KLuW2O8 in C2/c | r2SCAN0 | highest Γ-point phonon frequency including LO-TO splitting 989 cm-1
strontium bismuth niobate in #36 | r2SCAN+rVV10 | highest Γ-point phonon frequency including LO-TO splitting 894 cm-1
LiF in Fm-3m | DFT (r2SCAN) | highest Γ-point phonon frequency including LO-TO splitting 673 cm-1 | ω$_{LO}$(Γ) 673 cm-1 [experimental value: zone-centre LO phonon 660 cm⁻¹ (NaCl structure, 298 K, IR reflectivity analysis)]
tarapacaite (potassium chromate) | DFT (PBE) | highest Γ-point phonon frequency including LO-TO splitting 956 cm-1
EuKGeS$_{4}$ in #4 | revPBE (remark: the same as without the splitting, since it is a metal in revPBE) | highest Γ-point phonon frequency including LO-TO splitting 380 cm-1
CuAs2O4 in P42/mbc | r2SCAN, harmonic (remark: with Born charges and ε∞ in PBEsol+U) | highest Γ-point phonon frequency including LO-TO splitting 784 cm-1
Ti2InC in P63/mmc | B3LYP (remark: the same as without the splitting, since it is a metal in B3LYP) | highest Γ-point phonon frequency including LO-TO splitting 615 cm-1
spinel zinc chromite | PBE+D3 | highest Γ-point phonon frequency including LO-TO splitting 662 cm-1
NaCl-type calcium selenide | revPBE | highest Γ-point phonon frequency including LO-TO splitting 247 cm-1 | ω$_{LO}$(Γ) 247 cm-1 [experimental value: zone-centre LO phonon 220 cm⁻¹]
scheelite-type calcium tungstate | hybrid DFT (HSE06) | highest Γ-point phonon frequency including LO-TO splitting 949 cm-1
zirconium silicon sulfide in #129 | SCAN (remark: the same as without the splitting, since it is a metal in SCAN) | highest Γ-point phonon frequency including LO-TO splitting 346 cm-1
1T-tin disulfide | PBE0 | highest Γ-point phonon frequency including LO-TO splitting 367 cm-1
silver tungstate in #34 | r2SCANh | highest Γ-point phonon frequency including LO-TO splitting 921 cm-1
MAX-phase V$_{2}$GeC | r2SCAN+D3 (remark: the same as without the splitting, since it is a metal in r²SCAN+D3) | highest Γ-point phonon frequency including LO-TO splitting 676 cm-1
cubic aluminum phosphide | PBE+D3 | highest Γ-point phonon frequency including LO-TO splitting 497 cm-1 | ω$_{LO}$(Γ) 497 cm-1 [experimental value: zone-centre LO phonon 15 THz (cubic)]
chalcostibite copper antimony disulfide | DFT (PBE) | highest Γ-point phonon frequency including LO-TO splitting 323 cm-1